r2SCAN, against HSE06's band edges gives sulfur in an interstitial position in orthorhombic Ca3MgO4 [Cmmm] a donor CTL below the CB minimum of 3.99 eV, an acceptor ionization energy of 4.29 eV and a deepest defect level measured from the nearest band edge of 1.62 eV.
r2SCAN, against HSE06's band edges gives W on Al's site in Al2SnO5 [Cmcm] a donor CTL below the CB minimum of 0.52 eV, an acceptor ionization energy of 4.69 eV and a deepest defect level measured from the nearest band edge of 2.39 eV.
r2SCAN, against HSE06's band edges predicts that nitrogen in an interstitial position in LiNbO3-type zinc metastannate has a donor CTL below the CB minimum of 1.18 eV and a deepest defect level measured from the nearest band edge of 1.43 eV.
r2SCAN, against HSE06's band edges predicts that magnesium in an interstitial position in orthorhombic Ag3SbS4 [Pmn21] has a donor CTL below the CB minimum of 0.36 eV and a deepest defect level measured from the nearest band edge of 0.44 eV.